alpha-cristobalite SiO2 (101) surface carrying 4.9 × 10¹⁴ single silanols/cm², band of the O-H stretch of OH bonded to Hf and O (one mode per cell) at the reacting site after the step O-HfCl3* + H2O2 → O-HfCl2(OOH)* + HCl (earlier: HfCl4 binds at O-H and loses Cl as HCl), simulation cell of 1.6 nm²
functional: GGA-PBEsol
remark: such values missed their lab check in r2SCAN+rVV10; the product may have lower forms
harmonic wavenumber: 3495 cm-1